[rev-vdW-DF2] CH2CHCCH adsorbed on Cu(111) (remark: this method missed its lab check): E_ad (negative = bound) = -1.43 eV, E_form using CH4 gas and H2 gas as references = 5.47 eV
[HSE06+D3(BJ)//r2SCAN+rVV10] a 4-atom Mn cluster on bare AlN(10-10), unreacted with the surface (remark: the same calculation in r2SCAN+rVV10 missed its lab check; its magnetic state differs between methods; the flat form isn't level): energy of the heaped or upright form less the flat-lying form = 1.09 eV
[scalar-relativistic r2SCAN] isolated neutral H–Ar atom pair, pair potential normalized to the Coulomb repulsion of the bare nuclei, lowest electronic state obtained (remark: not checked against measurements): V(r)/[Z₁Z₂e²/(4πε₀r)] at a separation of 0.25 Å = 0.303, V(r)/[Z₁Z₂e²/(4πε₀r)] at a separation of 0.3 Å = 0.260, V(r)/[Z₁Z₂e²/(4πε₀r)] at a separation of 0.35 Å = 0.223, V(r)/[Z₁Z₂e²/(4πε₀r)] at a separation of 0.4 Å = 0.190, V(r)/[Z₁Z₂e²/(4πε₀r)] at a separation of 0.45 Å = 0.160, V(r)/[Z₁Z₂e²/(4πε₀r)] at a separation of 0.5 Å = 0.134
[DFT-PBEsol] Ti-doped tetragonal ZrO2 (P42/nmc) with 37.5% of the cation sites substituted, fully relaxed Zr20Ti12O64 supercell, one special quasi-random structure (remark: the same calculation in r2SCAN+rVV10 missed its lab check; the tetragonal cell is distorted, and is tetragonal only on average): energy relative to the monoclinic phase = 51.2 meV per formula unit